Computed values

compound; space group; system; method; remark; result
NRe3; P-6m2, #187; crystal structure from r2SCAN; r2SCAN with spin–orbit coupling + Boltzmann transport with a constant mean free path; the same calculation in r2SCAN missed its lab check; "ordinary RH at 295 K (H ∥ a, low-field limit, negative if electron-like) 0.238 ×10⁻¹⁰ m³/C; initial slope dρ_H/dB of the ordinary Hall resistivity at 295 K for B ∥ c (negative if electron-like) -1.89 ×10⁻¹⁰ m³/C; orientation-averaged normal Hall coefficient at 295 K (low field, negative for n-type conduction) -0.472 ×10⁻¹⁰ m³/C"
cluster of 3 Al atoms on a single layer of 1T-PtSe2; -; unreacted adsorbed state; PBEsol; "the same calculation in r2SCAN+rVV10 missed its lab check; rests on an intact structure that is metastable against reacting with the surface; the flat form isn't level"; energy of the heaped or upright form less the flat-lying form 0.02 eV
the gas-phase dissociative ionization e⁻ + SO2F → SOF + O⁺ + 2 e⁻; -; -; r2SCAN-D4//ωB97X-D3(BJ); not checked against measurements; minimum energy thermochemically required for the reaction at 0 K 17.59 eV
atomic Cl adsorbed on fluorinated bixbyite In2O3(111), with 10.1 F per nm²; -; coverage 0.56 per nm²; r2SCAN+rVV10; "distant slab atoms move, so it may depend on the cell's size; one of several forms of this termination"; d_min(Cl_ads-In_surf) 2.44 Å
isolated Se⁰–Ru⁰ atom pair; -; putative electronic ground state; scalar-relativistic r2SCAN; -; "ε_HOMO(R = 0.7 Å) -4.73 eV; ε_HOMO(R = 0.8 Å) -4.80 eV; ε_HOMO(R = 0.9 Å) -4.73 eV; ε_HOMO(R = 1 Å) -4.65 eV; ε_HOMO(R = 1.1 Å) -4.21 eV; ε_HOMO(R = 1.2 Å) -3.96 eV"
layered hexagonal AlN doped with 16.7 cat% Gd, held flat; -; lattice-matched in plane to wurtzite (0001), biaxially strained by +1%, one SQS supercell (Al40Gd8N48); PBEsol; not checked against measurements; "a-axis lattice parameter 3.266 Å; unit-cell parameter c 4.642 Å"
HfN; Fm-3m, #225; vacancy-mediated migration of Ag, substituting for N, as a complex with a vacant N site; PBEsol on r2SCAN geometries; "not checked against measurements; activation energies built on it missed their lab check"; "migration energy for three-dimensional diffusion 3.32 eV; maximum saddle-point energy of the dopant-moving jumps, with the lowest dopant–vacancy pair as zero 3.02 eV"
gas-phase dissociative electron attachment e⁻ + Ru(EtCp)Et(CO)2 → Ru(EtCp)Et(CO)⁻ (rearranged) + CO; -; -; B2GP-PLYP-D3(BJ)//ωB97X-D3(BJ); not checked against measurements; minimum energy thermochemically required for the reaction at 0 K 1.01 eV